Simulation summary

* Ti₅Si₃ (pentatitanium trisilicide) (P6₃/mcm), carbon substituting for silicon (C_Si), 1/12 substitution: r2SCAN+rVV10 density of states N(E) averaged over approximately EF ± 0.4 eV 0.643 states/eV per atom